Q: What does GGA-PBE give for a (11-20)-oriented C1 Ge1 surface [R-3m] (4.9 Å film)?
A: The E_surf is 1.39 J m-2.

Q: What does GGA-PBE give for a (110)-oriented Au1 V1 Zn2 surface [P4/mmm] (3.9 Å film) (remark: doubtful: it includes the strain energy of another functional's geometry)?
A: The E_surf is 1.09 J m-2.

Q: What does PET-MAD-S 1.6 (machine-learned potential) give for As4 Ga2 In4 N1 P1 [C222]?
A: The polycrystalline shear modulus in the Voigt-Reuss-Hill approximation is 34.27 GPa, the Young's modulus E in the Hill approximation is 88.12 GPa, the maximum phonon frequency at Γ (simulation cell) is 456.5 1/cm and the mixing energy relative to In2GaPAs2 and In2GaNAs2 in the I-4m2 structure is -2.775 meV/atom.

Task: estimate the GGA-PBE result for a neutral vacancy on the Mo sublattice (V_Mo) in C2 Mo3 P1 [R32] (24-atom cell).
Answer: mean outward displacement of first-shell atoms from the defect site 0.043 Å and largest displacement magnitude among host-lattice atoms 0.219 Å

Task: estimate the SevenNet-0 (machine-learned potential) result for ordered W0.5Mo0.5Si2 [C2/m].
Answer: V/N 13.7 Å^3/atom

Task: estimate the GGA-PBE result for a (100)-oriented ordered PbS0.5Se0.5 surface [Pmmn] (4.3 Å film).
Answer: E_surf 0.17 J m-2

Task: estimate the PET-OMAD-S (machine-learned potential) result for the (001) surface of rock-salt ScN [Fm-3m] (17.9 Å film).
Answer: E_surf 1.36 J m-2

Q: What does GGA-PBE give for a two-dimensional crystal of S2 W1 [P63/mmc] (2 layers)?
A: The m_e* is 0.61 m₀.

Task: estimate the GGA-PBEsol result for Ni2 Pd1 [P-3m1].
Answer: lowest Γ-point phonon frequency excluding acoustic modes (imaginary reported as negative) 98.95 1/cm

Task: estimate the PBE+D3 result for a (100)-oriented ordered In0.6Al0.4As surface [Imm2] (6.3 Å film) (remark: doubtful: it includes the strain energy of another functional's geometry).
Answer: E_surf 0.77 J m-2

Task: estimate the GGA-PBE result for a Ba-for-Sr substitution (Ba_Sr) in orthorhombic SrCuO2 (1 in 8) (remark: doubtful: it includes the strain energy of another functional's geometry).
Answer: substitution energy 0.46 eV

Q: What does GGA-PBEsol give for a (100)-oriented Ag1 Cu1 In4 surface [I422] (6.8 Å film)?
A: The E_surf is 0.65 J m-2.